Q: What does rev-vdW-DF2 give for an ordered monolayer of the alkene C14H25F3 (Si-H* + R-CH=CH2 → Si-CH2CH2R*, R = 12,12,12-trifluorododecyl) on H–Si(111) (one H on each surface Si) (3.91 × 10¹⁴ molecules/cm², 2 per cell) (remark: not checked against measurements)?
A: The reaction energy per molecule (from the uncoated surface and the gas, negative if favourable) is -2.36 eV and the reaction energy per area (from the uncoated surface and the gas, negative if favourable) is -9.2 eV/nm².

Task: estimate the transition-state theory on rev-vdW-DF2//r²SCAN+rVV10 result for the reaction O-H* + SiH(NMe2)3 → O-SiH(NMe2)2* + HNMe2 (first ligand exchange) on hydroxylated bixbyite In₂O₃(111) surface with a bridging OH density of 3.4 nm⁻² (lateral cell area of 1.78 nm²) (remark: r2SCAN+rVV10 missed its lab check on barriers).
Answer: log10 of the rate constant of crossing the barrier in s⁻¹ (from the adsorbed state, 100 °C) 3.5, log10 of the rate constant of crossing the barrier in s⁻¹ (from the adsorbed state, 200 °C) 5.3, log10 of the rate constant of crossing the barrier in s⁻¹ (from the adsorbed state, 300 °C) 6.4 and log10 of the rate constant of crossing the barrier in s⁻¹ (from the adsorbed state, 400 °C) 7.2

Q: What does transition-state theory on optB88-vdW//r²SCAN+rVV10 give for the reaction Ru(PhEt)(Et-chd) → Ru(PhEt)* + Et-chd* (Ru(PhEt)(Et-chd) = (1-ethyl-1,4-cyclohexadiene)(ethylbenzene)ruthenium) at a full inhibitor layer of butanal (bound by butanal → C4H7O* + ½ H2; 5.6 per nm²), less one molecule per cell, on clean TiN(100) (1.78 nm² supercell, gas pressure 10 Pa) (remark: not checked against measurements; a structure isn't fully relaxed; from a constrained structure, not a true saddle; with estimated vibrations)?
A: The log10 of the rate constant of the reaction from the adsorbed state in s⁻¹ (250 °C) is -35.3.

Q: What does r²SCAN+rVV10 give for polar orthorhombic (Pca21) Hf0.5Zr0.5O2 with Mg on 3.12% of the cation sites and compensating vacancies on 1.56% of the O sites ((111) film at +1% biaxial strain, one quasi-random Zr16Hf15MgO63 cell, uniform polarization reversal with the polar and spacer layers swapping roles) (remark: not checked against measurements; the band's highest image may be no saddle; another path to the same state is lower)?
A: The switching barrier is 79.3 meV per formula unit.

Q: What does r²SCAN+rVV10 give for a Cl atom (bonded to 3 W of the surface; one of 2 alike) of reacted WCl5 (split into Cl3W (on W) and 2 × Cl (on W)) on adsorbate-free W(110) (adsorption density 0.88 nm⁻²) (remark: other products may be lower)?
A: The shortest bond length Cl-W (to the surface) is 2.48 Å, the longest bond length Cl-W (to the surface) is 2.59 Å and the height above the adsorbate-free surface's top heavy atom is 2.0 Å.

Task: estimate the r²SCAN+rVV10 result for tetrakis(dimethylamido)hafnium adsorbed on a full inhibitor layer of 3-hexyne (bound by hexyne + H* → C6H11*; 2.7 per nm²), less one molecule per cell, on amorphous TiO₂ surface with an OH density of 4.1 nm⁻² (slab cell with a surface area of 1.46 nm²) (remark: it binds more strongly between the inhibitors; one patch of a glass that a learned potential made).
Answer: shortest distance from the molecule's H to the surface's Ti 2.84 Å, height of the precursor's Hf above the undisturbed layer's top heavy atom 0.6 Å and net Bader charge of the adsorbed molecule 0.03 e

Q: What does r²SCAN+rVV10 give for (001)-oriented polar orthorhombic HfO₂ (space group Pca2_1) between short-circuited oxygen-terminated IrO₂(100) electrodes (8 cation planes thick, rutile IrO2 strained to fit the film, abrupt single-domain model, polarization counted from cubic fluorite, planes counted from the interface that the polarization points away from) (remark: not checked against measurements; the electrode is strained by up to 5.1%; the film became distorted at an interface)?
A: The mean cation Bader charge in cation plane 7 is 2.65 e and the mean cation Bader charge in cation plane 8 is 2.62 e.

Task: estimate the r²SCAN ΔSCF on r²SCAN+rVV10 geometries result for a C atom (bonded to H, N and 2 C; C-N 1.44 Å, C-C 1.52 Å) of intact adsorbed SiH3(NiPr2) on adsorbate-free Ru(0001) (adsorption density 0.99 nm⁻²) (remark: its lab check passed, but had no case like this; at best metastable, as a reacted form is lower).
Answer: core-level C 1s binding energy (from the Fermi level, calibrated to one measured line) 285.35 eV

Q: What does LDA + Landauer transport give for Co substituting for Si at the Σ3 (112)[1-10] symmetric tilt grain boundary in fluorite CoSi2 (2.89 solute atoms per nm²) (remark: the same calculation in r2SCAN missed its lab check on pure metals' clean boundaries; what a magnetic solute adds depends strongly on the functional; the functionals differ on the solute's moment; may not be converged; its magnetic state is unsure)?
A: The specific resistance of one spin channel alone (spin up) is 4.07 fΩ m² and the specific resistance of one spin channel alone (spin down) is 4.07 fΩ m².

Task: estimate the r²SCAN+rVV10 result for a ferroelectric Pca2_1 ZrO₂(001) film sandwiched between Ru(0001) electrodes under short-circuit conditions (8 cation planes thick, hcp Ru strained to fit the film, abrupt single-domain model, polarization counted from cubic fluorite, at the interface that the polarization points toward) (remark: not checked against measurements; the electrode is strained by up to 5.5%).
Answer: distance from the film's outermost cations to the electrode's first plane 2.54 Å, buckling of the electrode's first plane 0.29 Å, Bader charge of the nearer half of the electrode -1.38 e/nm², mean Bader charge of the film's outermost O -1.25 e and greatest height of the film's O beyond its outermost cations 0.47 Å

Q: What does RPBE//rev-vdW-DF2 give for Rh(CH₃NC(CH₃)NCH₂)(CO)₂* → Rh(CO)₂* + CH₃NC(CH₃)NCH₂* on Rh(111) (remark: a bond is so stretched that an adsorbate may be little more than its pieces; a ligand is bound by another atom than usual; the top lies below the separated reactants or products)?
A: The activation barrier from the adsorbed reactant is -0.15 eV.

Task: estimate the r²SCAN+rVV10 result for the etch step H(g) → H (on its neighbour Si), with the surface's Ge-Si parted (the first reaction of H• near the Ge-Si back bond of (*Si)2(*SiF)GeF) on Si₀.₅Ge₀.₅(100)-(2×1) with one F per dimer atom (at a site where one Si atom starts bonded to Si at 2.35, Ge at 2.39, Ge at 2.40, Ge at 2.40 Å, 1.22 nm² cell) (remark: this method missed its lab check on barriers; another bond may react more easily; no saddle was found; one random arrangement of the alloy; semilocal DFT tends to lower or remove radicals' barriers).
Answer: activation barrier (from the start of the path) 0.00 eV